According to ωB97X-D3(BJ), the exit-channel complex of the gas-phase AlF₃ + AlI₃ → AlF₂I + AlFI₂ ligand exchange (singlet) has a Al-F distance (bond that the reaction breaks) of 1.81 Å, a Al-F Mayer bond order (bond that the reaction breaks) of 0.62, a Al-I distance (bond that the reaction breaks) of 4.47 Å, a Al-I Mayer bond order (bond that the reaction breaks) of 0.02, a Al-I distance (bond that the reaction forms) of 2.42 Å and a Al-I Mayer bond order (bond that the reaction forms) of 1.27.
According to ωB97X-D3(BJ), the reactant complex of the gas-phase ligand exchange RuF5 + Al(CH3)3 → Ru(CH3)F4 + Al(CH3)2F (quartet) has a Al-F distance (bond that the reaction forms) of 1.75 Å and a Al-F Mayer bond order (bond that the reaction forms) of 0.66.
At the ωB97X-V level, an intermediate in the gas-phase exchange of ligands between WOF₄ and AlH₃ to give WH(O)F₃ and AlH₂F (singlet, with both the old and the new bonds) shows a Al-F distance (bond that the reaction forms) of 1.76 Å and a Al-F Mayer bond order (bond that the reaction forms) of 0.72.
According to ωB97X-D3(BJ), an intermediate in the gas-phase exchange of ligands between AlF₃ and AlH₃ to give AlHF₂ and AlH₂F (singlet, with both the old and the new bonds) has a Al-F distance (bond that the reaction breaks) of 1.79 Å, a Al-F Mayer bond order (bond that the reaction breaks) of 0.62, a Al-H distance (bond that the reaction breaks) of 1.77 Å, a Al-H Mayer bond order (bond that the reaction breaks) of 0.44, a Al-H distance (bond that the reaction forms) of 1.69 Å and a Al-H Mayer bond order (bond that the reaction forms) of 0.52.
At the ωB97X-D3(BJ) level, gaseous AlF (name: aluminium monofluoride) shows a Al-F distance of 1.670 Å.
According to ωB97X-D3(BJ), the TS for the homogeneous vapor-phase exchange of ligands that converts MoF₆ and Al(C₂H₅)₃ into Mo(C₂H₅)F₅ and Al(C₂H₅)₂F (singlet path) has a Al-F distance (forming bond) of 1.99 Å and a Al-F Mayer bond order (forming bond) of 0.26.
At the ωB97X-D3(BJ) level, gaseous AlF3(NHMe2) (name: (dimethylamine)trifluoroaluminium) shows a Al-F distance (center to ligand) of 1.667 Å, a Al-N distance of 1.979 Å, a F-Al-F angle of 116 degrees, a smallest F-Al-N angle of 101 degrees and a largest F-Al-N angle of 102 degrees.
According to ωB97X-D3(BJ), an intermediate in the gas-phase exchange of ligands between GaF₃ and AlH₃ to give GaHF₂ and AlH₂F (singlet, with both the old and the new bonds) has a Al-F distance (bond that the reaction forms) of 1.78 Å and a Al-F Mayer bond order (bond that the reaction forms) of 0.68.
According to ωB97X-D3(BJ), AlF₃ + HCl → AlClF₂ + HF (gas-phase protonolysis) has a Al-F distance (reacting bond in the first reactant) of 1.64 Å, a Al-F Mayer bond order (reacting bond in the first reactant) of 1.15, a Hirshfeld charge on the Al in the first reactant of 0.86 e, a H-Cl distance (reacting bond in the second reactant) of 1.28 Å and a H-Cl Mayer bond order (reacting bond in the second reactant) of 0.99.
At the ωB97X-D3(BJ) level, the exit-channel complex of the gas-phase NbF₅ + Al(CH₃)₃ → Nb(CH₃)F₄ + Al(CH₃)₂F ligand exchange (singlet) shows a Al-F distance (bond that the reaction forms) of 1.82 Å and a Al-F Mayer bond order (bond that the reaction forms) of 0.56.
According to ωB97X-D3(BJ), the reactant complex of the gas-phase ligand exchange ReF6 + Al(CH3)3 → Re(CH3)F5 + Al(CH3)2F (doublet) has a Al-F distance (bond that the reaction forms) of 2.22 Å and a Al-F Mayer bond order (bond that the reaction forms) of 0.14.
At the ωB97X-D3(BJ) level, the exit-channel complex of the gas-phase TaF₅ + Al(CH₃)₃ → Ta(CH₃)F₄ + Al(CH₃)₂F ligand exchange (singlet) shows a Al-F distance (bond that the reaction forms) of 1.84 Å and a Al-F Mayer bond order (bond that the reaction forms) of 0.54.
At the ωB97X-D3(BJ) level, the TS for the homogeneous vapor-phase exchange of ligands that converts IrF₆ and Al(C₂H₅)₃ into Ir(C₂H₅)F₅ and Al(C₂H₅)₂F (quartet path, step 2 of 2) shows a Al-F distance (bond that the reaction forms) of 1.78 Å and a Al-F Mayer bond order (bond that the reaction forms) of 0.66.
At the ωB97X-D3(BJ) level, the TS for the homogeneous vapor-phase exchange of ligands that converts WF₆ and AlH₃ into WHF₅ and AlH₂F (singlet path, step 2 of 2) shows a Al-F distance (bond that the reaction forms) of 1.75 Å and a Al-F Mayer bond order (bond that the reaction forms) of 0.73.
At the ωB97X-D3(BJ) level, the exit-channel complex of the gas-phase IrF₆ + AlH(CH₃)₂ → IrHF₅ + Al(CH₃)₂F ligand exchange (quartet) shows a Al-F distance (bond that the reaction forms) of 1.66 Å and a Al-F Mayer bond order (bond that the reaction forms) of 1.10.
At the ωB97X-D3(BJ) level, the encounter complex for gas-phase conversion of MoO₂F₂ and AlH(CH₃)₂ into MoH(O)₂F and Al(CH₃)₂F by ligand exchange (singlet) shows a Al-F distance (bond that the reaction forms) of 3.81 Å and a Al-F Mayer bond order (bond that the reaction forms) of 0.00.
At the ωB97X-D3(BJ) level, an intermediate of the gas-phase ligand exchange WF6 + AlH3 → WHF5 + AlH2F (singlet, with both the old and the new bonds) shows a Al-F distance (bond that the reaction forms) of 1.77 Å and a Al-F Mayer bond order (bond that the reaction forms) of 0.66.
At the ωB97X-D3(BJ) level, the reaction of AlF₃ with SiH₄ to form Al(SiH₃)F₂ and HF in the gas phase shows a Al-F distance (reacting bond in the first reactant) of 1.64 Å, a Al-F Mayer bond order (reacting bond in the first reactant) of 1.15, a Hirshfeld charge on the Al in the first reactant of 0.86 e, a H-Si distance (reacting bond in the second reactant) of 1.48 Å and a H-Si Mayer bond order (reacting bond in the second reactant) of 0.96.
According to ωB97X-D3(BJ), the reactant complex of the gas-phase ligand exchange AlF3 + Zn(C2H5)2 → Al(C2H5)F2 + Zn(C2H5)F (singlet) has a Al-F distance (bond that the reaction breaks) of 1.66 Å, a Al-F Mayer bond order (bond that the reaction breaks) of 1.03, a Zn-C distance (bond that the reaction breaks) of 1.99 Å, a Zn-C Mayer bond order (bond that the reaction breaks) of 0.88, a Al-C distance (bond that the reaction forms) of 2.93 Å and a Al-C Mayer bond order (bond that the reaction forms) of 0.05.
According to ωB97X-D3(BJ), the TS for the homogeneous vapor-phase exchange of ligands that converts MoF₆ and Al(CH₃)₂Cl into MoClF₅ and Al(CH₃)₂F (singlet path, step 2 of 2) has a Al-F distance (bond that the reaction forms) of 1.69 Å and a Al-F Mayer bond order (bond that the reaction forms) of 0.92.
At the ωB97X-D3(BJ) level, the product complex of the gas-phase ligand exchange TaF5 + Al(C2H5)3 → Ta(C2H5)F4 + Al(C2H5)2F (singlet) shows a Al-F distance (bond that the reaction forms) of 1.84 Å and a Al-F Mayer bond order (bond that the reaction forms) of 0.54.
According to ωB97X-V, the TS for the homogeneous vapor-phase exchange of ligands that converts MoF₆ and AlCl₃ into MoClF₅ and AlCl₂F (singlet path, step 1 of 2) has a Al-F distance (bond that the reaction forms) of 1.88 Å and a Al-F Mayer bond order (bond that the reaction forms) of 0.44.
At the ωB97X-D3(BJ) level, the exit-channel complex of the gas-phase IrF₆ + AlH₃ → IrHF₅ + AlH₂F ligand exchange (quartet) (remark: a structure keeps a stray imaginary mode) shows a Al-F distance (bond that the reaction forms) of 1.65 Å and a Al-F Mayer bond order (bond that the reaction forms) of 1.12.
At the ωB97X-D3(BJ) level, the product complex of the gas-phase ligand exchange NbF5 + Al(CH3)2Cl → NbClF4 + Al(CH3)2F (singlet) shows a Al-F distance (bond that the reaction forms) of 1.84 Å and a Al-F Mayer bond order (bond that the reaction forms) of 0.54.
According to ωB97X-D3(BJ), the TS for the homogeneous vapor-phase exchange of ligands that converts AlF₃ and Si₂H₆ into AlHF₂ and SiH₃SiH₂F (singlet path) has a Al-F distance (breaking bond) of 1.77 Å, a Al-F Mayer bond order (breaking bond) of 0.67, a Si-H distance (breaking bond) of 1.78 Å, a Si-H Mayer bond order (breaking bond) of 0.41, a Al-H distance (forming bond) of 1.66 Å and a Al-H Mayer bond order (forming bond) of 0.54.
At the ωB97X-D3(BJ) level, gaseous AlF(OH)⁺ (singlet, cation of: fluoro(hydroxo)aluminium) shows a Al-F distance of 1.596 Å, a Al-O distance of 1.585 Å and a F-Al-O angle of 180 degrees.
At the ωB97X-D3(BJ) level, the exit-channel complex of the gas-phase TiF₄ + Al(CH₃)₂Cl → TiClF₃ + Al(CH₃)₂F ligand exchange (singlet) shows a Al-F distance (bond that the reaction forms) of 1.83 Å and a Al-F Mayer bond order (bond that the reaction forms) of 0.55.
At the ωB97X-D3(BJ) level, the reactant complex of the gas-phase silylation AlF3 + SiHCl3 → Al(SiCl3)F2 + HF (singlet) shows a Al-F distance (bond that the reaction breaks) of 1.66 Å, a Al-F Mayer bond order (bond that the reaction breaks) of 1.02, a H-Si distance (bond that the reaction breaks) of 1.46 Å, a H-Si Mayer bond order (bond that the reaction breaks) of 0.95, a Al-Si distance (bond that the reaction forms) of 3.42 Å and a Al-Si Mayer bond order (bond that the reaction forms) of 0.00.
According to ωB97X-V, the product complex of the gas-phase ligand exchange RuF5 + AlH(CH3)2 → RuHF4 + Al(CH3)2F (quartet) has a Al-F distance (bond that the reaction forms) of 1.66 Å and a Al-F Mayer bond order (bond that the reaction forms) of 1.09.
At the ωB97X-D3(BJ) level, the exit-channel complex of the gas-phase TiF₄ + AlCl₃ → TiClF₃ + AlCl₂F ligand exchange (singlet) shows a Al-F distance (bond that the reaction forms) of 1.78 Å and a Al-F Mayer bond order (bond that the reaction forms) of 0.67.
According to PBE0-D3(BJ), gaseous AlF3(PMe3) has a Al-F distance (centre to ligand) of 1.662 Å, a Al-P distance (centre to ligand) of 2.419 Å, an intrinsic atomic orbital charge on the central Al of 1.48 e and a Bader charge on the central Al of 2.53 e.
At the ωB97X-D3(BJ) level, the product complex of the gas-phase ligand exchange MoF6 + Al(C2H5)3 → Mo(C2H5)F5 + Al(C2H5)2F (singlet) shows a Al-F distance (bond that the reaction forms) of 1.81 Å and a Al-F Mayer bond order (bond that the reaction forms) of 0.57.